DFT results

Within r2SCAN meta-GGA, a neutral S-site vacancy (V_S) (site 4 of 5) in HgCd₇S₇Se (space group Cm) (32-atom simulation cell, with respect to the elemental phases) is found to have a formation energy of 2.99 eV.